{"formula": "fluorine substituting for oxygen in amorphous InGaZnO4", "case": "fourfold-coordinated O site, originally 1.90 Å from Ga, 2.13 Å from Zn, 2.18 and 2.25 Å from two In", "xc": "DD-PBE0", "remark": "a learned potential made the glass; not checked against measurements; one site in one model", "transition level ε(1+/1-) measured down from the CBM [eV]": -0.17}